Calculated properties

Q: What does DFT (r2SCAN) give for TaNb4Ni4P4 in I4/m, no. 87?
A: The shear modulus is 122 GPa and the elastic modulus is 310 GPa.

Q: What does DFT (r2SCAN) give for La6Co5GeC5 in Pmmm, no. 47?
A: The mean atomic volume is 18.7 Å3/atom.

Q: What does DFT (r2SCAN) give for Ti3Mn3Ge2Si in P-62m, no. 189?
A: The site magnetic moment (max.) is 3.22 Bohr magnetons, the saturation magnetization is 0.67 T, the Fermi-level spin polarization magnitude is 45 % and the energy by which FM order is favored over the best competing order is 94.4 meV per magnetic atom.

Q: What does r²SCAN+rVV10 give for Th3IrH4O4 in Amm2, no. 38?
A: The shear modulus is 60 GPa and the elastic modulus is 159 GPa.

Q: What does r²SCAN+U give for ZnCr2O2(PO4)2 in P21/c, no. 14?
A: The incompressibility is 112 GPa.

Task: estimate the r²SCAN+U result for columbite-type ZrTi2O6.
Answer: net spin moment 0.00 μ_B/atom

Task: estimate the r²SCAN+DMFT at 600 K with J = 0.95 eV and a fixed double counting result for AcFe2Ge2 in I4/mmm (j: 0.95, double counting: fixed, bands: r2scan, kelvin: 600).
Answer: relative DMFT spectral weight of the magnetic ions at the poorer gap edge (taken as 0 for no gap or a gap set by a wide band) 0.00 %

Task: estimate the DFT (r2SCAN) result for Fe6GaGe in P-6m2, no. 187.
Answer: mean atomic volume 12.2 Å3/atom